## bare Pd(111), surface Pd atom (bonded to 9 Pd, and to F of the adsorbate; level with the adsorbate-free surface's top heavy atom; one of 6 alike) beside reacted F2 (split into 2 × F (on Pd)), coverage 0.95 per nm²
r2SCAN on r2SCAN+rVV10 geometries results
remark: other products may be lower
atoms-in-molecules (AIM) charge on Pd in the ground state: 0.15 e
Q_Bader of Pd (final state, incl. core-hole charge): 0.29 e
range (max − min) of Pd 3d5/2 shifts over like atoms in the initial-state approximation: 0.06 eV

## Mo3Si (Pm-3n), Pd on Si's site
r²SCAN results
Pd Bader charge: -0.98 e
Pd site moment, m(Pd): 0 μ_B
V_rel: 3.4 Å3
minimum Pd-Mo distance: 2.76 Å

## ZrC (zirconium monocarbide) (Fm-3m), Pd diffusion by exchange with a vacancy, Zr-site substitutional–vacancy pair, vacancy also on the Zr site
r²SCAN results
Bader charge on Pd in the most stable configuration: -0.13 e
μ(Pd) in the lowest-energy state: 0 μ_B
ground-state relaxation volume: -6.3 Å3
closest Pd-C contact in the lowest-energy structure: 2.25 Å

## RhSi (rhodium monosilicide) (Pnma), Pd_i migration, lattice constants ordered as b < a < c
r²SCAN results
Bader charge on Pd in the most stable configuration: -0.61 e
μ(Pd) in the lowest-energy state: 0 μ_B
ground-state relaxation volume: 21.9 Å3
closest Pd-Si contact in the lowest-energy structure: 2.34 Å
closest Pd-Rh contact in the lowest-energy structure: 2.59 Å

## IrO2 (iridium dioxide) (P42/mnm), Pd interstitial
r²SCAN results
Pd Bader charge: 0.73 e
Pd site moment, m(Pd): 0 μ_B
V_rel: 12.7 Å3
minimum Pd-O distance: 1.95 Å
minimum Pd-Ir distance: 2.43 Å

## TaB2 (tantalum diboride) (P6/mmm), Pd substitutional on Ta
r²SCAN results
Pd Bader charge: -0.09 e
Pd site moment, m(Pd): 0 μ_B
V_rel: 3.1 Å3
minimum Pd-B distance: 2.19 Å
minimum Pd-Ta distance: 2.65 Å

## TiTaN2 (I41/amd), Pd on N's site, an ordered alloy
r²SCAN results
Pd Bader charge: -1.13 e
Pd site moment, m(Pd): 0 μ_B
V_rel: 14.3 Å3
minimum Pd-Ti distance: 2.31 Å
minimum Pd-Ta distance: 2.44 Å
minimum Pd-N distance: 2.89 Å